Computed values

With PBEsol on HSE06 geometries, we obtain for Mg on Hf's site next to Sc on Hf's site in monoclinic HfO2 (P21/c) (charge 0, spin 1/2, about C1 symmetry) a net spin on all the Hf atoms of -0.01 electrons, a net spin on all the Mg atoms of 0.00 electrons, a net spin on all the O atoms of 1.01 electrons and a net spin on all the Sc atoms of 0.00 electrons.

With r2SCAN+rVV10//rev-vdW-DF2, we obtain for Hf(NH₂)I₃(a) → Hf(NH₂)I₂(a) + I(a) on HfN(100)-Hf/N (remark: this method puts whole depositions too far uphill) a reaction energy (each species adsorbed separately) of 0.44 eV.

Calculations on a Rh atom occupying a Ge lattice site in Ge₄Se₃S (P1̄, no. 2) (ordered alloy, host site 2i (neighbors: 1 × S, 2 × Se, ⟨d⟩ = 2.53 Å)) with HSE06 (remark: less sure for a partly filled d or f shell; a lower state may be missing; a charge may not be stable) yield a transition level above valence band (0/-1) of 0.86 eV, a transition level below conduction band (0/-1) of 0.60 eV, a transition level above valence band (-1/-2) of 1.08 eV and a transition level below conduction band (-1/-2) of 0.39 eV.

Calculations on a Pt atom occupying a Ge lattice site in rutile GeO₂ (P4₂/mnm, no. 136) (charge +1, spin 1/2, about D2h symmetry, nucleus: Pt with 6 O at 1.91 to 1.95 Å, part of the defect and with the most spin) with r2SCAN on HSE06 geometries (remark: transition-metal guests' couplings missed their lab check; much of the isotropic part may be the PAW potential's error; the orbital term is left out, and may be large; in a test radical the isotropic part was over 25% off the all-electron value) yield an isotropic ¹⁹⁵Pt hyperfine coupling a of -378 MHz.

With LAK on r2SCAN geometries, we obtain for a Zn atom (bonded to 4 O at 1.90 to 2.00 Å) in non-crystalline Ga-Zn oxide of metal composition Ga:Zn = 1:5 (quenched structure 3, no defects) (remark: such values missed their lab check; a learned potential made the glass) a quadrupole coupling C_Q of ⁶⁷Zn of -18.8 MHz.

Calculations on wurtzite GaN with Mg on 16.7% of the cation sites and Sn on 16.7% of the cation sites (stress-free, one quasi-random Ga32Mg8Sn8N48 cell, single domain) with r²SCAN (remark: not checked against measurements) yield a piezoelectric constant e33 of 1.02 C/m², a piezoelectric constant e31 of -0.48 C/m², a piezoelectric constant e15 of -0.32 C/m² and a piezoelectric constant e31,f of a clamped film of -0.77 C/m².

With r2SCAN+rVV10, we obtain for a surface Zn atom (bonded to 3 O, and to N of the adsorbate; 1.2 Å below the adsorbate-free surface's top heavy atom; one of 2 alike) beside the adsorbed product of the step OH* + NH3 → NH2* + H2O on hydroxylated wurtzite ZnO(0001) surface with 5.6 OH per nm² in bridge sites (adsorbed at a surface density of 0.92 × 10¹⁴ per cm²) (remark: the slab has an unscreened polarization field; the product may have lower forms) a shortest bond length Zn-O of 1.97 Å, a longest bond length Zn-O of 1.99 Å and a bond length Zn-N (to the adsorbate) of 2.03 Å.

Calculations on a N atom occupying an O lattice site in hexagonal La₂O₃ (total spin moment of 0 μB in the +7 charge state and 1 μB in the +6 charge state, with a metastable structure in the +7 charge state) with HSE06 (remark: it has rearranged away from the named sites; a lower electronic state was found; one charge is never the lowest (negative U); an unsure charge correction; one charge would lose its carrier to a band; such energies were too low in their lab check) yield a vertical emission energy if radiative (electron capture at charge +7) of 3.66 eV.